First-principles data

| Compound | Case | Theory | Remark | Segregation energy E_seg (zero: solute substituting in bulk RhAl, negative: bound) [eV] |
|---|---|---|---|---|
| Σ3 (112)[1-10] symmetric tilt CSL boundary in CsCl-type RhAl with Al substituted by Mg | substituting on the most open Al site, one solute atom per 0.87 nm² | r2SCAN | not checked against measurements | 0.08 |